Computed values

We ran r2SCAN+rVV10 on wurtzite-structure Al0.75Sc0.25N with 6.25% cation-site occupancy by zirconium and 2.08% charge-compensating metal-site vacancies ((0001)-oriented film at +3% biaxial strain, single Al32Sc12Zr3N48 special quasirandom structure) (remark: not checked against measurements) and found that its longitudinal acoustic velocity along c (open circuit) is 7.94 km s⁻¹.
We ran PBEsol on gadolinium-doped wurtzite GaN (8.33% of cation sites) ((0001)-oriented film at +1% biaxial strain, single Ga44Gd4N48 special quasirandom structure) (remark: not checked against measurements) and found that its longitudinal acoustic velocity along c (open circuit) is 7.07 km s⁻¹.
When wurtzite AlN with Zn on 8.33% of the cation sites and Ge on 8.33% of the cation sites (stress-free, one quasi-random Al40Zn4Ge4N48 cell) is calculated with r2SCAN+rVV10, the longitudinal acoustic velocity along c (open circuit) is 10.28 km s⁻¹.
When scandium-doped wurtzite AlN (41.7% of cation sites) ((0001)-oriented film at +3% biaxial strain, single Al28Sc20N48 special quasirandom structure) is calculated with r2SCAN (remark: not checked against measurements), the longitudinal acoustic velocity along c (open circuit) is 7.98 km s⁻¹.
We ran HSE06 on Ca-Si co-doped wurtzite GaN with 4.17% Ca and 4.17% Si on the cation sites (cell and ions relaxed to zero stress, single Ga44Ca2Si2N48 SQS cell) (remark: not checked against measurements) and found that its longitudinal acoustic velocity along c (open circuit) is 8.09 km s⁻¹.
When wurtzite-structure GaN with 18.8% cation-site occupancy by silicon and 6.25% charge-compensating metal-site vacancies (cell and ions relaxed to zero stress, single Ga36Si9N48 SQS cell) is calculated with r2SCAN+rVV10 (remark: not checked against measurements), the longitudinal acoustic velocity along c (open circuit) is 8.34 km s⁻¹.
When lutetium-doped wurtzite AlN (8.33% of cation sites) ((0001)-oriented film at +2% biaxial strain, single Al44Lu4N48 special quasirandom structure) is calculated with r2SCAN (remark: not checked against measurements), the longitudinal acoustic velocity along c (open circuit) is 9.08 km s⁻¹.
We ran PBEsol on lanthanum-doped wurtzite Al0.75Sc0.25N (16.7% of cation sites) ((0001)-oriented film at -3% biaxial strain, single Al28Sc12La8N48 special quasirandom structure) (remark: not checked against measurements) and found that its longitudinal acoustic velocity along c (open circuit) is 7.76 km s⁻¹.
We ran HSE06 on Ga-Y co-doped wurtzite AlN with 4.17% Ga and 4.17% Y on the cation sites (cell and ions relaxed to zero stress, single Al44Ga2Y2N48 SQS cell) and found that its longitudinal acoustic velocity along c (open circuit) is 10.43 km s⁻¹.
We ran HSE06 on wurtzite-type Al0.75Sc0.25N doped with silicon on 4.17% of the cation sites and carbon on 4.17% of the anion sites (cell and ions relaxed to zero stress, single Al34Sc12Si2C2N46 SQS cell) and found that its longitudinal acoustic velocity along c (open circuit) is 9.33 km s⁻¹.
When magnesium-doped wurtzite ZnO (50% of cation sites) ((0001)-oriented film at -2% biaxial strain, single Zn24Mg24O48 special quasirandom structure) is calculated with LDA (remark: not checked against measurements), the longitudinal acoustic velocity along c (open circuit) is 7.59 km s⁻¹.
We ran LDA on Zn-Hf co-doped wurtzite GaN with 16.7% Zn and 16.7% Hf on the cation sites (cell and ions relaxed to zero stress, single Ga32Zn8Hf8N48 SQS cell) (remark: not checked against measurements) and found that its longitudinal acoustic velocity along c (open circuit) is 6.44 km s⁻¹.
When wurtzite Al0.67Sc0.33N with Ca on 12.5% of the cation sites and compensating vacancies on 4.17% of the N sites (cell and ions relaxed to zero stress, single Al26Sc16Ca6N46 SQS cell) is calculated with r2SCAN (remark: linear only in small strains), the longitudinal acoustic velocity along c (open circuit) is 8.02 km s⁻¹.
When wurtzite AlN with Mg on 25% of the cation sites and Zr on 25% of the cation sites, with the dopants filling whole columns along c (stress-free, Al24Mg12Zr12N48 cell) is calculated with r2SCAN+rVV10, the longitudinal acoustic velocity along c (open circuit) is 8.14 km s⁻¹.
When indium-doped wurtzite GaN (33.3% of cation sites) ((0001)-oriented film at +2% biaxial strain, single Ga32In16N48 special quasirandom structure) is calculated with r2SCAN+rVV10 (remark: not checked against measurements), the longitudinal acoustic velocity along c (open circuit) is 6.93 km s⁻¹.
We ran r2SCAN+rVV10 on Mg-Si co-doped wurtzite AlN with 16.7% Mg and 16.7% Si on the cation sites ((0001)-oriented film at -1% biaxial strain, single Al32Mg8Si8N48 special quasirandom structure) (remark: not checked against measurements) and found that its longitudinal acoustic velocity along c (open circuit) is 10.97 km s⁻¹.